1. SOI<sub>2</sub> + O⁻ channel of DEA to gaseous SO<sub>2</sub>I<sub>2</sub>: B2GP-PLYP-D3(BJ)//ωB97X-D3(BJ) (remark: not checked against measurements) reaction threshold energy from thermochemistry at 0 K 2.53 eV